{"compound": "AgCuAuI4", "space_group": "C2", "method": "HSE06", "remark": "doubtful: it includes the strain energy of another functional's geometry", "ΔE_mix vs. I-4 AgCu2I4 and I-4 AgAu2I4 [meV per atom]": 0.391}